Calculated properties

We ran AM05 on the (112̄0) facet of ordered Mg₀.₅Hg₀.₅I (R3̄m) (8.2 Å film) (remark: doubtful: the cells may differ in a second way, such as a distortion that only some of them made, so their differences needn't come from the stated change) and found that its electron affinity is 1.97 eV.

When the (112̄0) facet of ordered Ga₀.₂₅Al₀.₇₅P₀.₇₅As₀.₂₅ (P3m1) (5.8 Å film) is calculated with DFT-HSE06, the electron affinity is 4.29 eV.

When a two-dimensional (2D) nanosheet of LaFAt₂ (R3m) (1 layer) is calculated with rVV10, the electron affinity is 3.81 eV.

We ran rev-vdW-DF2 on the (010) facet of Rb₂AgNbS₄ (Fddd) (6.8 Å film) and found that its electron affinity is 2.84 eV.

We ran HISS+SOC on the (100) facet of Cs₂SnCl₃Br (I4mm) (13.7 Å film) and found that its electron affinity is 2.41 eV.

We ran r2SCAN+D4 on the (100) facet of Cd₂ZnS₃ (Pmn2₁) (8.0 Å film) and found that its electron affinity is 3.98 eV.

We ran HISS on I substituting for Br (next to 2 Th) in a sheet of SrThBr6 (1 in 24) and found that its electron affinity is 3.45 eV.

We ran DFT-HSE06 on the (101) surface of AgAlSe2 (P42/m) (8.6 Å film) and found that its electron affinity is 3.08 eV.